Simulation summary

compound & space group & system & method & remark & result \\
\hline
amorphous LaAlO$_3$ with one added La atom & - & in charge state +2, E$_F$ = (E$_{VBM}$ + E$_{CBM}$)/2, averaged over the most favourable site per cell & DFT-r2SCAN & not checked against measurements; a learned potential made the glass; charge or spin leaves the guest in some cells & solution energy (against bulk La) -2.85 eV; solution energy (against a free La atom) -6.78 eV \\
gas-phase dissociative ionization e⁻ + SnHMe3 → SnMe3⁺ + H + 2 e⁻ & - & - & CCSD(T)//ωB97X-D3(BJ) & not checked against measurements & thermochemical threshold energy at 0 K 9.63 eV \\
bare TiN(100) slab & - & WCl5 adsorbed on a full inhibitor layer of aniline (bound by aniline → C6H6N* + ½ H2; 4.5 per nm²), less one molecule per cell,, 1.78 nm² supercell, gas pressure 10 Pa & transition-state theory on optB88-vdW//r2SCAN+rVV10 & not checked against measurements; the adsorbed precursor is ionized, so this holds only at about one per cell; with estimated vibrations & log10 of the equilibrium fractional coverage by the intact molecule, ignoring reactions (400 °C) -5.7 \\
AlN & - & $\mathrm{Li_{Al}}$ defect, defects of charge -2 at 1×10²⁰ cm⁻³, no scattering by free electrons or holes, mean over crystal directions & r2SCAN + T-matrix and Boltzmann transport & this method missed its lab check on dopants that give free carriers; the defect's scattering is probably a little low & reduction of the lattice thermal conductivity at 300 K 35 %; added thermal resistivity at 300 K 1.6 m K/kW \\
Zr5Pb3Te & P63/mcm & r2SCAN structure & r2SCAN + SOC + Boltzmann transport with a constant relaxation time & the same calculation in r2SCAN missed its lab check on Hall coefficients for a constant mean free path & ordinary weak-field Hall coefficient at 295 K (negative if electron-like) (field along a) 32.7 ×10⁻¹⁰ m³/C; ordinary weak-field Hall coefficient at 295 K (negative if electron-like) (field along c) -7.24 ×10⁻¹⁰ m³/C; ordinary weak-field Hall coefficient at 295 K (negative if electron-like) (averaged over directions) 19.4 ×10⁻¹⁰ m³/C \\
cleavage of the Si–Sn bond by HF in water for the SiH$_3$-SnH$_3$ cluster model of SiGeSn & - & associative pathway, 3 additional explicit waters, etchant concentration 1 mol/L & r2SCAN-D4/SMD//B3LYP-D4 & this method missed its lab check & Gibbs energy of the reactant complex relative to the separated reactants (25 °C) 30.7 kJ/mol; Gibbs energy of the first transition state relative to the separated reactants (Si-F forms and 2 H transfers, 25 °C) 56.2 kJ/mol; Gibbs energy of the first intermediate relative to the separated reactants (adduct, 25 °C) 56.9 kJ/mol; Gibbs energy of the second intermediate relative to the separated reactants (with the bond broken and a new group on the center, 25 °C) 57.8 kJ/mol; Gibbs energy of the third transition state relative to the separated reactants (2 H transfers, 25 °C) 59.7 kJ/mol; Gibbs energy of the product complex relative to the separated reactants (25 °C) -24.9 kJ/mol \\
wurtzite AlN with Nd on 25% of the cation sites & - & stress-free, one quasi-random Al36Nd12N48 cell & DFT-r2SCAN & - & longitudinal sound speed along c at open circuit 7.85 km/s \\
amorphous HfO2 between TaN(001) electrodes with 4.8 more O per nm² & - & O atom (bonded to 3 Hf at 2.09 to 2.15 Å; 4.3 Å into the amorphous HfO2 from the electrode's outer plane) in a stack & LAK ΔSCF on r2SCAN geometries & atoms' shifts narrowly missed their lab check; one small model of the interface; the stack has a lower, rebuilt form; the shift's zero is unsure by a few tenths of an eV & core-level O 1s binding-energy shift (relative to the mean line 3 to 5.5 Å from the metal in the amorphous HfO2) -0.27 eV \\
amorphous In-Ga-Zn oxide (In:Ga:Zn = 4:2:3) & - & O atom (neighbours Zn at 2.06 Å (which has 4 O), In at 2.14 Å (6 O), In at 2.15 Å (6 O), In at 2.20 Å (5 O)), defect-free, quenched sample 1, 1 eV broadening, energy scale calibrated to ZnO's measured peak & r2SCAN with a full core hole & not checked against measurements; a learned potential made the glass & peak cross-section of the O K-edge absorption (1st of 4 peaks) 1.17 Mb; peak cross-section of the O K-edge absorption (2nd of 4 peaks) 0.73 Mb; peak cross-section of the O K-edge absorption (3rd of 4 peaks) 0.79 Mb; peak cross-section of the O K-edge absorption (4th of 4 peaks) 0.47 Mb \\
Al-substituted m-phase Hf$_{0.5}$Zr$_{0.5}$O$_2$ (P21/c) with an Al cation fraction of 12.5% and a compensating O-vacancy fraction of 3.12% & - & on a (001) polar-phase template at -2% epitaxial strain, in its own energetically favored orientation, one Hf$_{14}$Zr$_{14}$Al$_4$O$_{62}$ quasirandom configuration & r2SCAN+rVV10 & - & mean Born effective charge of Al 3.39 e; mean Born effective charge of Hf 5.10 e; mean Born effective charge of Zr 5.14 e; mean Born effective charge of O -2.53 e \\
the reaction SiH2I2* → SiH2I* + I* on Si-terminated C54-TiSi2(111) & - & - & RPBE//rev-vdW-DF2 & it probably has a faster way to split & energy of the transition state relative to the gas-phase reactant 0.59 eV \\
Te migration along the Σ5 (310)[001] symmetric tilt grain boundary in fcc Ag & - & - & RPBE & the same calculation in r2SCAN missed its lab check & energy of the substitutional Te above the most stable state of Te there 0.00 eV; energy of the pair of substitutional Te and a vacancy on Ag sites above the most stable state of Te there 0.17 eV; energy of the Te interstitial or interstitialcy above the most stable state of Te there 0.25 eV \\